r2SCAN run on FePt2O6 in P-31m finished: number of electrons in occupied 3d states per Fe atom = 5.8, occupied Fe 3d band centre relative to E_F = -4.31 eV, number of electrons in occupied 5d states per Pt atom = 7.5, occupied Pt 5d band centre relative to E_F = -4.28 eV, number of electrons in occupied 2p states per O atom = 4.9, occupied O 2p band centre relative to E_F = -3.93 eV
r2SCAN+rVV10 run on Y₄BiSb₂Se in P2/m finished: number of electrons in occupied 4d states per Y atom = 2.0, number of electrons in occupied 6s states per Bi atom = 1.6, occupied Bi 6s band centre relative to E_F = -11.46 eV, number of electrons in occupied 6p states per Bi atom = 3.9, occupied Bi 6p band centre relative to E_F = -2.79 eV, number of electrons in occupied 5s states per Sb atom = 1.5
r2SCAN run on Mg₁₄CrSb in P6̄m2 finished: number of electrons in occupied 3d states per Cr atom = 5.2, occupied Cr 3d band centre relative to E_F = -1.94 eV, number of electrons in occupied 5s states per Sb atom = 1.9, occupied Sb 5s band centre relative to E_F = -9.81 eV, number of electrons in occupied 5p states per Sb atom = 4.7, occupied Sb 5p band centre relative to E_F = -3.46 eV
r2SCAN run on ZrTi2NiPd3As4 in Pm finished: number of electrons in occupied 4d states per Zr atom = 3.1, occupied Zr 4d band centre relative to E_F = -3.02 eV, number of electrons in occupied 3d states per Ti atom = 2.9, occupied Ti 3d band centre relative to E_F = -2.20 eV, number of electrons in occupied 3d states per Ni atom = 8.9, occupied Ni 3d band centre relative to E_F = -2.06 eV
r2SCAN run on LuFe₄B in P6/mmm finished: number of electrons in occupied 2p states per B atom = 2.8, occupied B 2p band centre relative to E_F = -3.99 eV
r2SCAN run on AgMg₅Se₆ in C2/m finished: number of electrons in occupied 4d states per Ag atom = 9.7, occupied Ag 4d band centre relative to E_F = -3.63 eV, number of electrons in occupied 4p states per Se atom = 5.3, occupied Se 4p band centre relative to E_F = -2.34 eV
r2SCAN+U run on CeCrF5 in C2/c finished: number of electrons in occupied 5d states per Ce atom = 0.9, band center ε_5d − E_VBM of occupied Ce states = -6.44 eV, number of electrons in occupied 4f states per Ce atom = 1.2, band center ε_4f − E_VBM of occupied Ce states = -0.55 eV, number of electrons in occupied 3d states per Cr atom = 4.3, band center ε_3d − E_VBM of occupied Cr states = -1.60 eV
r2SCAN+U run on NaTiF₄ in Pbcn finished: number of electrons in occupied 3d states per Ti atom = 1.9, band center ε_3d − E_VBM of occupied Ti states = -3.49 eV, number of electrons in occupied 2p states per F atom = 5.6, band center ε_2p − E_VBM of occupied F states = -5.56 eV
r2SCAN run on Ba8ZrTi7O24 in I4mm finished: number of electrons in occupied 5p states per Ba atom = 5.9, band center ε_5p − E_VBM of occupied Ba states = -10.28 eV, number of electrons in occupied 4d states per Zr atom = 1.9, band center ε_4d − E_VBM of occupied Zr states = -3.20 eV, number of electrons in occupied 3d states per Ti atom = 2.0, band center ε_3d − E_VBM of occupied Ti states = -3.00 eV
r2SCAN run on SnNb(PO4)2 in C2/m finished: number of electrons in occupied 3p states per P atom = 1.0, band center ε_3p − E_VBM of occupied P states = -7.94 eV, number of electrons in occupied 2p states per O atom = 5.0, band center ε_2p − E_VBM of occupied O states = -5.77 eV
r2SCAN+rVV10 run on CsNaAl₂Br₈ in R3̄ finished: number of electrons in occupied 5p states per Cs atom = 6.0, band center ε_5p − E_VBM of occupied Cs states = -6.22 eV, number of electrons in occupied 3p states per Al atom = 1.6, number of electrons in occupied 4p states per Br atom = 5.5, band center ε_4p − E_VBM of occupied Br states = -1.17 eV
r2SCAN run on Sc₂NiP₂ in P6₃/mmc finished: number of electrons in occupied 3d states per Sc atom = 1.8, occupied Sc 3d band centre relative to E_F = -2.74 eV, number of electrons in occupied 3d states per Ni atom = 8.9, occupied Ni 3d band centre relative to E_F = -2.11 eV, number of electrons in occupied 3p states per P atom = 4.1, occupied P 3p band centre relative to E_F = -3.55 eV